Computed values

- α-alumina in No. 167, H$_{\mathrm{i}}$–Si$_{\mathrm{Al}}$ center, spin-polarized, total moment 1 μB at charge state -1 and 0 μB at charge state -2, not the lowest-energy structure but a metastable one at charge state -1: DD-r2SCAN (remark: it has rearranged away from the named sites) ΔQ (-1/-2) 2.19 amu^½ Å, peak atomic displacement for the -1/-2 charge-state pair 0.30 Å